Simulation summary

formula	case	functional	remark	result
isolated neutral Y–Xe diatomic system	lowest electronic state found, unrestricted calculation	scalar-relativistic r2SCAN	-	expectation value of S² (0.35 Å apart) 3.76; expectation value of S² (0.4 Å apart) 0.76; expectation value of S² (0.45 Å apart) 0.76; expectation value of S² (0.5 Å apart) 3.89; expectation value of S² (0.6 Å apart) 0.77; expectation value of S² (0.7 Å apart) 0.76
cerium-doped HfO₂, monoclinic P21/c polymorph, 6.25% cation-site doping	epitaxially strained to the (001) plane of the polar phase at -3% biaxial strain, in its own lowest-energy orientation, single Hf₃₀Ce₂O₆₄ SQS	r2SCAN+rVV10	not checked against measurements	shortest edge of the pseudocubic cell 4.895 Å; middle edge of the pseudocubic cell 5.094 Å; longest edge of the pseudocubic cell 5.410 Å
amorphous Si₂N₂O network	reaction Si-O + HF → Si-F + H-O of one molecule with one Si-O bond, for one 1.63 Å Si–O bond selected for low transition-state energy, attacked Si coordinated by 3 O and 1 N, leaving O by 2 Si, Si–O–Si angle 120°	PBE0-D3(BJ) on r2SCAN+rVV10 geometries	a learned potential made the glass; the attacked bond doesn't fully break	theoretical gap of the cell at Γ (at the transition state) 5.96 eV; theoretical gap of the cell at Γ (in the product) 6.00 eV
hydroxylated monoclinic ZrO2(-111), with 4.5 bridging OH per nm²	reaction [C4H10O3P]H* + HfCl4 → [C4H10O3P]HfCl3* + HCl at a full inhibitor layer of butylphosphonic acid (bound by BuPO3H2 + OH* → PC4H10O3* + H2O; 4.5 per nm²), 1.33 nm² cell	optB88-vdW//r2SCAN+rVV10	not checked against measurements; a chelated product may be lower; the reference layer relaxed to a lower form	reaction energy (from the separated reactants to the separated products) 0.35 eV
amorphous InGaZnO4 (cooled at 3 K/ps)	In atom (neighbours O at 2.09, 2.13, 2.15, 2.24, 2.25 and 2.26 Å; nearest metal Ga at 2.89 Å; 2.22 Å from the defect) at an O vacancy (charge +2; the missing O was bonded to 3 In; nearest metals In at 2.2 Å, In at 2.3 Å, In at 2.4 Å, Zn at 2.8 Å and Ga at 3.4 Å)	r2SCAN	not checked against measurements; a learned potential made the glass; includes a lasting rearrangement of the glass; without the cell's charged background, about 0.2 eV higher per unit of positive charge; with the core hole its sign may differ	initial-state In 1s binding-energy shift (relative to its element's mean in the defect-free film) 0.07 eV; initial-state In 1s binding-energy shift (relative to the same atom without the defect) 0.69 eV
bare Ru(0001)	band of the in-plane vibration of H bonded to three Ru (the lower in wavenumber of 2 such; one mode per cell) at the reacting site after the step aniline → NHPh* + H* (aniline dissociates at a bond to H), 1.0 nm² cell	PBEsol	not checked against measurements; the product may have lower forms	infrared intensity (per cell, field normal to the surface) 0.2 km/mol
H-terminated Si(100)-(2×1) (initially one H per dimer atom) with 3.4 H atoms per nm² replaced by F	recoil ejection of SiF from the surface, SiF with 3 Si-Si bonds to the surface given a translational kick straight out along the normal, its Si starting 1.51 Å under the highest atom, in a 1.18 nm² cell at 0 K	r2SCAN	this method missed its lab check on differences between elements' cohesive energies	frozen-atom removal energy (to take neutral SiF far away with every atom frozen) 6.40 eV
clean (110) face of SnO₂ in the rutile structure	O atom (in ClMoO2; bonded to Mo, and to Sn of the surface) of the adsorbed product of the step MoO2Cl2 → MoO2Cl* + Cl*, coverage = 0.78/nm2	PBEsol ΔSCF on r2SCAN+rVV10 geometries	its lab check passed, but had no case like this; the product may have lower forms; less sure, as electrons probably drifted into a level that the hole pulls down	core-level O 1s binding energy (from the vacuum level of the adsorbate-free surface, calibrated to one measured line) 537.09 eV; core-level O 1s binding-energy shift (relative to the substrate's own line) 0.26 eV